Au3SnBiSb (Cmcm) | r²SCAN+SOC (remark: doubtful: the cell and its end members may not have kept one structure) | energy of mixing from Au3SnSb2 and Au3SnBi2 in the I4/mmm structure: 3.241 meV/atom